Computed values

- zinc-blende Si0.5Ge0.5, complex formed by H at an interstitial site and the Si vacancy (H_i–V_Si), ordered alloy, near-C3v defect with charge q = -1 and electron spin S = 1: DFT-HSE06 net spin magnetization summed over all Ge sites 1.28 electrons, net spin magnetization summed over all H sites 0.07 electrons, net spin magnetization summed over all Si sites 0.65 electrons